PBE0-D3(BJ)//ωB97X-D3(BJ) predicts that the gas-phase reaction Hf(N(CH3)2)4 + cyclo[CH2SiH2CH2SiH2] → Hf(CH2SiH2CH2SiH2N(CH3)2)(N(CH3)2)3 (second reactant: a molecular model of a carbosilane ring of two Si; surface modeled: a low-k organosilicate) (remark: not checked against measurements; another of the model's groups binds in the highest saddle, which may lie too low) has a H(TS) − H(separated reactants) at 298 K on the singlet (S = 0) surface of 22.8 kJ mol⁻¹.

r2SCAN-D4//ωB97X-D3(BJ) predicts that the gas-phase reaction Al(CH3CH(CH3)O)(CH3)2 + Si(NH2)4 → Al(NHSi(NH2)3)(CH3)2 + CH3CH(CH3)OH (second reactant: a molecular model of an amino group; surface modeled: silicon nitride) (remark: not checked against measurements; the saddle lies below the separated products) has a H(TS) − H(separated reactants) at 298 K on the singlet (S = 0) surface of -43.6 kJ mol⁻¹.